formula  space group  case  theory  remark  surface energy [J/m2]
Ca2AlTaN4  I-4, #82  (213)-oriented surface  r2SCAN  perhaps lowered by a distortion  1.7
SiTeSe  I2_12_12_1, #24  (101)-oriented surface  r²SCAN+rVV10  -  0.6
half-Heusler LuNiSb  F-43m  (111) surface, no spin  r2SCAN  may be polar  1.7
Zr3Os4Al  R-3m, #166  (11-23)-oriented surface  r2SCAN  -  2.8